Compound, Theory, net magnetization [Bohr magnetons per atom], observed
FeB-type MnB, r2SCAN, 1.04, saturation moment per atom 0.915 μB (FeB type)